Computed values

compound  symmetry  system  method  remark  top optical phonon [cm-1]
Ba2ScSr  P4mm, tetragonal  -  DFT (PBEsol)  without LO-TO splitting  149
ZnPbAsSb  Cc  on the lattice of ZnSnAsSb  DFT (PBEsol)  without LO-TO splitting  258
CaNNi  P42/mmc, tetragonal  -  WC  without LO-TO splitting  876
HgMg3Se3Te  P3m1  +1.2% biaxial strain in the (11-20) plane  PET-OMat-S+D3(BJ) (machine-learned potential)  without LO-TO splitting  296